Calculated properties

AlAs [F-43m], Mn on Al's site at the As core of the 90° Shockley partial, Burgers vector 1/6⟨112⟩, line along ⟨110⟩, glide plane (111), core structure: glide set, with the double-period reconstruction, one defect per 16.1 Å of line; r2SCAN; distance from Mn to its nearest atom (at the core, charge -1) 2.52 Å; Löwdin charge of Mn (at the core, charge -1) 1.09 e; Hirshfeld moment of Mn (at the core, charge -1) 4.41 μB; distance of its best site from the core's centre (charge -1) 0.8 Å; excess Voronoi volume of its best site in the clean core (charge -1) 2.6 %
CH2OH adsorbed on Ru(0001) precovered with 0.6 cymene per nm², 1.59 nm² cell, cymene: p-cymene; rev-vdW-DF2 (remark: this method missed its lab check on clean surfaces; the clean surface's cell may differ in width); change in adsorption energy from the clean surface (positive if weaker) 0.04 eV
low-cristobalite SiO2(101) (single-silanol coverage: 4.9 nm⁻²), band of the Ru-N stretch of NH bonded to N and Ru (one mode per cell) at the reacting site after the step O-Ru(EtCp)* + N2H4 → O-Ru(NHNH2)* + EtCpH (earlier: Ru(EtCp)(dmpd) binds at O-H and loses dmpd as Hdmpd; dmpd = 2,4-dimethylpentadienyl), in-plane cell area of 1.6 nm²; r2SCAN+rVV10 (remark: such values missed their lab check in r2SCAN+rVV10; the product may have lower forms; less sure, as it couples to atoms that were held); harmonic wavenumber 523 cm-1; harmonic wavenumber with D in place of H 504 cm-1
ruthenium monosilicide [Pm-3m]; optB86b-vdW on r2SCAN geometries; energy of formation -0.6 eV/atom; vs experimental value: RuSi (phase not stated): formation enthalpy = -67 kJ/mol (298 K)
Ti(C6H6)2 adsorbed on the Si-terminated (111) face of C54-type TiSi2 after preadsorption of 17.6 Ti atoms per nm², in-plane cell area 1.82 nm²; rev-vdW-DF2 (remark: it may split as it lands); shortest bond from adsorbate Ti to surface Ti 2.81 Å; shortest bond from adsorbate C to surface Ti 2.17 Å; shortest bond from adsorbate H to surface Ti 1.92 Å; longest Ti-C bond length within the adsorbate 2.36 Å; longest C-C bond length within the adsorbate 1.53 Å; longest C-H bond length within the adsorbate 1.19 Å
a Si dangling bond (backed by three C) with added NH2 near the interface of Al2O3 on 4H-SiC(0001), 0.9 Å into the 4H-SiC from interface 1, the Si face, (0001), of 4H-SiC against Al2O3; r2SCAN (remark: one site in one model; the passivant also bonds to other atoms; its depth differs with its charge; this method missed its lab check); N-H bond length (charge state 0) 1.024 Å; harmonic N-H stretch wavenumber (charge state 0) 3310 cm-1; anharmonic N-H stretch wavenumber (charge state 0) 3110 cm-1; harmonic N-D stretch wavenumber (charge state 0) 2419 cm-1; anharmonic N-D stretch wavenumber (charge state 0) 2313 cm-1
TiN(001)–monoclinic HfO2(010)–TiN(001) sandwich structure, Ti atom (bonded to 5 N at 2.05 to 2.12 Å; 2.3 Å from the defect's centre; in the electrode's outer plane) at an O vacancy (2.2 Å into the monoclinic HfO2(010) from the electrode's outer plane) in a stack; PBEsol ΔSCF on r2SCAN geometries (remark: atoms' shifts narrowly missed their lab check; one small model of the interface; the stack has a lower, rebuilt form); core-level Ti 2p3/2 binding energy (from the Fermi level, calibrated to one measured line) 455.49 eV; core-level Ti 2p binding-energy shift (relative to the mean line inside the electrode without the defect) -0.03 eV; initial-state part of the Ti 2p shift (relative to the mean line inside the electrode without the defect) -0.04 eV; final-state (screening) part of the Ti 2p shift (relative to the mean line inside the electrode without the defect) 0.01 eV
sulfur outdiffusion at silicon-terminated tetragonal MoSi2(112), absorbed S (up to 2.15 Å deep) to adsorbed, each in its lowest-energy site, 1.2 atoms/nm²; r2SCAN+rVV10 on rescaled rev-vdW-DF2 geometries (remark: not checked against measurements; metastable, as a structure with a displaced host atom lies over 1 eV lower; the saddle leads to a state with a displaced host atom; not the effective barrier, as the route passes a lower minimum that would trap the atom); energy of the saddle point relative to the starting site (without zero-point energy) 0.26 eV
the gas-phase dissociative ionization e⁻ + Hf(GeH3)(NMe2)3 → Hf(GeH3)(NMe2)2 + NMe2⁺ (rearranged) + 2 e⁻; PBE0-D3(BJ)//ωB97X-D3(BJ) (remark: not checked against measurements); thermochemical threshold energy at 0 K 10.12 eV
ordered Hf0.5Zr0.5O2 [Pc], Y_Hf-F_O complex, polar orthorhombic phase, Hf and Zr in alternate (001) planes, charge -2, on the O site with 2 Zr at 2.04 to 2.16 Å and 1 Hf at 2.13 Å, atom: Zr with 6 O at 2.09 to 2.53 Å and 1 F at 2.18 Å, 2.2 Å from the defect; r2SCAN ΔSCF (remark: such values missed their lab check, which had only other elements); core-level Zr 3d binding-energy shift (relative to the perfect crystal) -1.94 eV; initial-state part of the Zr 3d shift (relative to the perfect crystal) -1.00 eV; final-state (screening) part of the Zr 3d shift (relative to the perfect crystal) -0.94 eV
clean GaAs(110) slab, surface Ga atom (bonded to 2 As, and to O of the adsorbate; 0.6 Å below the adsorbate-free surface's top heavy atom) beside adsorbed atomic O, 0.74 nm⁻² coverage; r2SCAN+rVV10 (remark: a bond of the surface opens); shortest bond length Ga-As 2.36 Å; longest bond length Ga-As 2.38 Å; bond length Ga-O (to the adsorbate) 1.80 Å
diffusion of the pair of substitutional Si and a vacancy on Al sites along the (112)[1-10] symmetric tilt grain boundary in θ-CuAl2; r2SCAN (remark: not checked against measurements; the defect's lowest form includes an antisite, and might come apart); segregation energy from the same defect in bulk CuAl2 (negative if bound) -1.13 eV